Mo3ReS8 (molybdenum rhenium sulfide) (space group P-6m2, #187), at 2 GPa / optB88-vdW / theoretical energy band gap: 0.00 eV